{"formula": "CaCu2Zn2B", "sg": "P4/mmm", "xc": "AM05", "density of states within about 0.2 eV of the Fermi level [states/eV per atom]": 0.258}
{"formula": "InGaAl4P2Bi4", "sg": "Cm", "xc": "r2SCAN", "lowest optical phonon at the zone centre (negative if imaginary) [cm⁻¹]": 40.50}
{"formula": "SnGe2Te3", "sg": "Cm", "xc": "PBEsol", "lattice constant a [Å]": 7.395, "lattice constant b [Å]": 12.81, "lattice constant c [Å]": 4.282, "density [g/cm³]": 6.411, "mean distance to the nearest neighbour [Å]": 2.856, "mean distance from Ge to its 6 nearest neighbours [Å]": 3.011}
{"formula": "CaWSe2O2", "sg": "I41", "xc": "PBEsol", "remark": "doubtful: the cell and its end members may not have kept one structure", "energy of mixing from CaWO4 and CaWSe4 in the I41/a structure [meV/atom]": 160.5}
{"formula": "Ag4Si", "sg": "I-42m", "xc": "PBEsol", "volume [Å³/atom]": 17}
{"formula": "Ti2W2CN", "sg": "Imm2", "xc": "r2SCAN", "electron-phonon coupling constant λ": 0.848, "electrons' mean free path at 300 K [nm]": 2.278}
{"formula": "NaLi2LaBi2", "sg": "P-3m1", "xc": "rSCAN", "calculated band gap [eV]": 0.5}
{"formula": "GaAl2As2Sb", "sg": "I-4m2", "case": "+2.25% uniaxial deformation along [100], cell otherwise fixed", "xc": "GW (G0W0 from PBEsol)", "calculated smallest direct gap [eV]": 1.509}